Calculated properties

Calculations on neutral interstitial gallium in Sc2Pd2Ga (#71) (30-atom simulation cell, with respect to the elemental phases) with SOGGA (remark: doubtful: it includes the strain energy of another functional's geometry) yield a formation energy E_f of -0.5 eV.

With PBEsol, we obtain for a neutral vacancy on the tellurium sublattice (site 1 of 2) in ordered ZnS0.75Te0.25 (#8) (32-atom simulation cell, with respect to the elemental phases) a formation energy E_f of 2.5 eV.

Calculations on a neutral vacancy on the palladium sublattice in Ti2MoPd (#225) (32-atom simulation cell, with respect to the elemental phases) with PET-OMAD-S (machine-learned potential) yield a formation energy E_f of 3.2 eV.

With PET-OMat-S (machine-learned potential), we obtain for a neutral vacancy on the gallium sublattice in TaMnGa2 (#123) (32-atom simulation cell, with respect to the elemental phases) a formation energy E_f of 1.6 eV.

Calculations on a neutral molybdenum-on-tellurium antisite (site 1 of 4) in TiMo3Te8 (#8) (24-atom simulation cell, with respect to the elemental phases) with HSE06 (remark: doubtful: it includes the strain energy of another functional's geometry) yield a formation energy E_f of 3.8 eV.

With optB88-vdW, we obtain for a neutral yttrium-on-iridium antisite in Y2VIr3 (#166) (24-atom simulation cell, with respect to the elemental phases) (remark: doubtful: it includes the strain energy of another functional's geometry) a formation energy E_f of 3.4 eV.

With HSE06, we obtain for a neutral vacancy on the potassium sublattice (site 2 of 2) in K3Ta2FeO9 (#164) (30-atom simulation cell, with respect to the elemental phases) (remark: doubtful: it includes the strain energy of another functional's geometry) a formation energy E_f of 4.9 eV.

With r²SCAN, we obtain for neutral interstitial carbon in MAX-phase Ti2CGe (32-atom simulation cell, with respect to the elemental phases) (remark: doubtful) a formation energy E_f of 2.7 eV.

Calculations on a neutral molybdenum-on-tantalum antisite (site 1 of 3) in Ta3MoC2 (#156) (24-atom simulation cell, with respect to the elemental phases) with r²SCAN yield a formation energy E_f of 1.1 eV.

With HSE06, we obtain for a neutral vacancy on the tellurium sublattice (6-fold site) in Pd2Te3 (#166) (in the palladium-rich limit, using a cell of 35 atoms) (remark: doubtful: it includes the strain energy of another functional's geometry) a formation energy E_f of 0.7 eV.

With r²SCAN+rVV10, we obtain for a neutral tungsten-on-manganese antisite in WCrMn4 (#216) (24-atom simulation cell, with respect to the elemental phases) (remark: doubtful: the cells may differ in a second way, such as a distortion that only some of them made, so their differences needn't come from the stated change) a formation energy E_f of 0.5 eV.

Calculations on a neutral Hf-on-Nb antisite in HfNb2B4 (Immm) (35-atom cell, from the pure elements) with r²SCAN yield a formation energy E_f of -0.1 eV.

With r²SCAN+SOC, we obtain for a neutral platinum-on-copper antisite (site 5 of 5) in Pt4NiCu11 (#69) (32-atom simulation cell, with respect to the elemental phases) (remark: doubtful: it includes the strain energy of another functional's geometry) a formation energy E_f of 0.1 eV.

Calculations on a neutral C vacancy (site 2 of 3) in Ge7Si2C3 (Cm) (36-atom cell, from the pure elements) with HSE06 (remark: doubtful: it includes the strain energy of another functional's geometry) yield a formation energy E_f of 1.3 eV.

Calculations on a neutral Ga-on-Sc antisite in ScAuGa (P63/mmc) (36-atom cell, from the pure elements) with PET-OMat-S (machine-learned potential) yield a formation energy E_f of 1.7 eV.

With PET-OMat-S (machine-learned potential), we obtain for a neutral vacancy on the boron sublattice (site 1 of 5) in Al3B5N5P3 (#8) (32-atom simulation cell, with respect to the elemental phases) (remark: doubtful: it includes the strain energy of another functional's geometry) a formation energy E_f of 3.6 eV.

Calculations on a neutral yttrium-on-indium antisite in Y3PdAuAgIn3 (#143) (27-atom simulation cell, with respect to the elemental phases) with HSE06 (remark: doubtful: it includes the strain energy of another functional's geometry) yield a formation energy E_f of 1.0 eV.

With SevenNet-l3i5 (machine-learned potential), we obtain for a neutral vacancy on the cobalt sublattice in Nb2Co3Cu (#166) (24-atom simulation cell, with respect to the elemental phases) a formation energy E_f of 1.3 eV.

Calculations on a neutral vacancy on the scandium sublattice in MgScZn3 (#11) (40-atom simulation cell, with respect to the elemental phases) with r²SCAN yield a formation energy E_f of 2.6 eV.

Calculations on a neutral niobium-on-zirconium antisite (site 2 of 2) in Hf2Zr5NbN8 (#10) (32-atom simulation cell, with respect to the elemental phases) with PBEsol yield a formation energy E_f of 1.5 eV.

Calculations on a neutral Cu interstitial in KH3Cu2S2O10 (C2/m) (36-atom cell, from the pure elements) with AM05 (remark: doubtful: it includes the strain energy of another functional's geometry) yield a formation energy E_f of 1.1 eV.

With PBEsol, we obtain for the neutral hydrogen interstitial in MgIrZn2O6 (#146) (40-atom simulation cell, with respect to the elemental phases) a formation energy E_f of -1.2 eV.

Calculations on neutral interstitial gallium in GaBPSb (#156) (36-atom simulation cell, with respect to the elemental phases) with r²SCAN yield a formation energy E_f of 3.9 eV.

With LDA, we obtain for a neutral vacancy on the magnesium sublattice in MgCdZn2O4 (#121) (32-atom simulation cell, with respect to the elemental phases) a formation energy E_f of 9.1 eV.